{"formula": "clean (010)-oriented β-Ga2O3 surface", "case": "etch step CH3F(g) → CH3 (on 1 O) + F (on 2 Ga), with the surface's Ga-O parted (CH3F breaking its C-F bond), simulation cell of 1.37 nm²", "xc": "r²SCAN+rVV10", "remark": "the surface is metastable, as it has a lower form; charges from the smooth valence density", "Bader charge on the reacting Ga in the TS [e]": 1.88, "Bader charge on the reacting O in the TS [e]": -1.18, "Bader charge on the reacting C in the TS [e]": -0.04, "Bader charge on the reacting F in the TS [e]": -0.71}
{"formula": "clean GaAs (111)A substrate with the (2×2) surface structure", "case": "reaction AsH3(g) → AsH2* + H* (dissociative adsorption; AsH2 goes to the Ga atom and H to the As atom) at two bonded surface atoms (bare Ga and bare As), A = 1.66 nm² per surface cell", "xc": "r²SCAN+rVV10", "Bader charge on the reacting Ga atom in the transition state [e]": 0.69, "Bader charge on the reacting H atom in the transition state [e]": 0.00}
{"formula": "GaF3(01-12) at its sixfold site", "case": "ligand transfer F* + TiCl4 → Cl* + TiFCl3, which hands Cl to a top Ga atom (originally bonded to 6 F), 2.01 nm² cell", "xc": "r²SCAN+rVV10", "remark": "the saddle covers only part of the step; the saddle may be that of another motion", "Bader charge on the reacting Ga atom in the transition state [e]": 2.20, "Bader charge on the reacting F atom in the transition state [e]": -0.66, "Bader charge on the reacting Ti atom in the transition state [e]": 2.13, "Bader charge on the reacting Cl atom in the transition state [e]": -0.56}